First-principles data

scalar-relativistic Hartree-Fock predicts that an isolated neutral Y–Cd atom pair (head-on impact, CM-frame energies, lowest electronic state obtained) (remark: not checked against measurements) has a distance of closest approach (at 1 eV) of 2.700 Å, a distance of closest approach (at 3 eV) of 2.267 Å, a distance of closest approach (at 10 eV) of 1.863 Å, a distance of closest approach (at 30 eV) of 1.519 Å, a distance of closest approach (at 100 eV) of 1.186 Å and a distance of closest approach (at 300 eV) of 0.929 Å.

HISS gives Sn replacing Ga near the interface of an amorphous Al$_2$O$_3$ layer on amorphous InGa$_3$Zn$_2$O$_8$ (depth in a-InGa$_3$Zn$_2$O$_8$ = 0.7 Å, relative to interface 1) (remark: one site in one model; the glass itself may hold the carrier; includes a wider rearrangement of the stack; the same calculation in HSE06 missed its lab check) a transition level above valence band of amorphous InGa3Zn2O8 (+1/-1) of 3.49 eV.